Calculated properties

| formula | space group | case | functional | remark | energy of formation [eV] |
|---|---|---|---|---|---|
| HfTi5V2N4 | Pm | neutral Ti vacancy (site 3 of 5), 36-atom cell, from the pure elements | rev-vdW-DF2 | doubtful: it includes the strain energy of another functional's geometry | 3.9 |
| BaMgAu | P-6m2 | neutral Au-on-Mg antisite, 24-atom cell, from the pure elements | PET-OMAD-S (machine-learned potential) | - | -0.7 |
| Cu3AsS4 | P-43m | neutral S vacancy, 32-atom cell, from the pure elements | r2SCAN+SOC | doubtful: it includes the strain energy of another functional's geometry | 1.0 |
| Cd4Hg2Se3Te3 | Pm | neutral Hg vacancy (site 2 of 2), 24-atom cell, from the pure elements | optPBE-vdW | doubtful: it includes the strain energy of another functional's geometry | 1.0 |
| monoclinic Ga₆P₅As | P2 | neutral Ga vacancy (V_Ga) (next to 1 As and 3 P), 24-atom cell, chemical potentials of the pure elements | r²SCAN | - | 4.4 |
| hexagonal Ir-Ni compound IrNi₅ | P6̄2m | neutral Ni antisite on the Ir site (Ni_Ir), supercell size: 36 atoms, chemical potential limit: Ir-rich | r²SCAN | - | 0.2 |
| trigonal tin platinum selenide (SnPt₃Se₈) | P3̄m1 | neutral Pt vacancy (V_Pt) (site 2 of 2), 36-atom cell, chemical potentials of the pure elements | DFT-LDA | doubtful: it includes the strain energy of another functional's geometry | 2.9 |
| tetragonal Ti-Fe-Ga compound Ti₃Fe₄Ga | P4/mmm | neutral Fe vacancy (V_Fe) (8-fold site), 32-atom cell, chemical potentials of the pure elements | r²SCAN | doubtful: it includes the strain energy of another functional's geometry | 0.5 |
| Nb2W3Mo2 | R-3m | neutral Mo-on-Nb antisite, 28-atom cell, from the pure elements | PET-MAD-S 1.6 (machine-learned potential) | - | 0.2 |
| rhombohedral beryllium zinc selenide (Be₂Zn₃Se₅) | R3m | neutral Se vacancy (V_Se) (site 3 of 5), 40-atom cell, chemical potentials of the pure elements | r²SCAN | - | 3.8 |
| tetragonal Y-Cu-Al compound Y₂CuAl₇ | P4mm | neutral Al vacancy (V_Al) (site 2 of 5), 30-atom cell, chemical potentials of the pure elements | r²SCAN | - | 0.3 |
| orthorhombic strontium zinc gallium germanide (Sr₂Zn₄Ga₃Ge) | C222 | neutral Ga antisite on the Zn site (Ga_Zn) (site 1 of 3), 30-atom cell, chemical potentials of the pure elements | r2SCAN+D3(BJ) | - | -0.4 |
| Pt4Cu3Al3 | P1 | neutral Cu vacancy (next to 2 Al, 4 Cu and 5 Pt), 30-atom cell, from the pure elements | SOGGA11 | doubtful: it includes the strain energy of another functional's geometry | 1.5 |
| tetragonal Y-Ti-Ga compound Y₃TiGa₁₂ | P4/mmm | neutral Ga vacancy (V_Ga) (site 2 of 5), 32-atom cell, chemical potentials of the pure elements | GGA-PBEsol | doubtful | 0.7 |
| orthorhombic cadmium platinum rhodium oxide (CdPtRh₂O₆) | Cmmm | neutral Rh vacancy (V_Rh), 30-atom cell, chemical potentials of the pure elements | r²SCAN | - | 5.1 |
| T2-Ta₅B₂Si | - | neutral B antisite on the Si site (B_Si), 32-atom cell, chemical potentials of the pure elements | rev-vdW-DF2 | doubtful: it includes the strain energy of another functional's geometry | 1.2 |
| trigonal Zn₂Cd₄S₅Te | P3m1 | neutral Zn vacancy (V_Zn) (next to 4 S), 36-atom cell, chemical potentials of the pure elements | r2SCAN+rVV10 | - | 4.0 |
| triclinic Al₅InP₂As₄ | P1 | neutral Al antisite on the As site (Al_As) (site 1 of 4), 24-atom cell, chemical potentials of the pure elements | HSE | doubtful: it includes the strain energy of another functional's geometry | 4.2 |
| Ti5NbAl2C4 | P3m1 | neutral Nb vacancy, 48-atom cell, from the pure elements | rev-vdW-DF2 | doubtful: it includes the strain energy of another functional's geometry | 4.8 |
| monoclinic lutetium titanium oxide (Lu₂TiO₅) | C2/c | neutral Ti vacancy (V_Ti), 32-atom cell, chemical potentials of the pure elements | MACE-MPA-0 (machine-learned potential) | doubtful: the cell's symmetry or starting geometry may have kept it from a lower structure | 12.9 |
| triclinic Ca-Rh-Al compound CaRhAl₁₁ | P1̄ | neutral Al vacancy (V_Al) (next to 8 Al and 2 Rh), 26-atom cell, chemical potentials of the pure elements | SevenNet-l3i5 (machine-learned potential) | - | 0.2 |
| tetragonal Ta-V-Rh compound TaVRh₆ | P4/mmm | neutral vanadium vacancy (Vac_V), 32-atom cell, chemical potentials of the pure elements | r²SCAN | - | 3.4 |
| Y3Ir2Pd | Cmmm | neutral Pd-on-Y antisite (8-fold site), 24-atom cell, from the pure elements | optB88-vdW | doubtful: it includes the strain energy of another functional's geometry | 1.6 |
| tetragonal Sc-Ti-Al compound ScTiAl₆ | P4/mmm | neutral Sc antisite on the Al site (Sc_Al) (next to 8 Al and 4 Ti), 32-atom cell, chemical potentials of the pure elements | r²SCAN | - | 0.5 |